DFT results

With DFT-r2SCAN, we obtain for Ge2O3 (space group R-3) a bulk elastic modulus of 41 GPa.

Calculations on Mo5Re (space group P21/m) with DFT-r2SCAN yield a bulk elastic modulus of 289 GPa.

With DFT-r2SCAN, we obtain for MnGa4 (space group Im-3m) a bulk elastic modulus of 89 GPa.

With r²SCAN+rVV10, we obtain for CsPa$_3$O$_2$N$_4$ (space group #11) a bulk elastic modulus of 133 GPa.

With DFT-r2SCAN, we obtain for Cd$_2$AlTaO$_6$ (space group #14) a bulk elastic modulus of 212 GPa.

Calculations on Y$_2$BiScO$_6$ (space group #148) with DFT-r2SCAN yield a bulk elastic modulus of 129 GPa.

With r²SCAN+rVV10, we obtain for Sn$_5$O$_6$ (space group #14) a bulk elastic modulus of 34 GPa.

With DFT-PBEsol, we obtain for La$_3$TaN$_4$ (space group #12) a bulk elastic modulus of 154 GPa.

Calculations on Lu$_3$Zr$_2$Bi$_3$ (space group #193) with r²SCAN+rVV10 yield a bulk elastic modulus of 86 GPa.

With r²SCAN+rVV10, we obtain for LiAsTeO$_6$ (space group #150) a bulk elastic modulus of 137 GPa.

Calculations on ScHf$_2$In$_2$N$_2$ (space group #164) (spin-restricted) with DFT-r2SCAN yield a bulk elastic modulus of 140 GPa.

Calculations on HfRu$_3$ (space group #63) with DFT-r2SCAN yield a bulk elastic modulus of 228 GPa.

Calculations on KNaSr$_3$Ir$_8$Si$_8$ (space group #107) with DFT-r2SCAN yield a bulk elastic modulus of 67 GPa.

With DFT-r2SCAN, we obtain for Ag$_7$Al$_7$TcHF$_{32}$ (space group #1) a bulk elastic modulus of 52 GPa.

With r²SCAN+rVV10, we obtain for lithium thioantimonate (space group #121) a bulk elastic modulus of 33 GPa.

Calculations on TaRuTe$_4$ (space group #31) with DFT-r2SCAN yield a bulk elastic modulus of 27 GPa.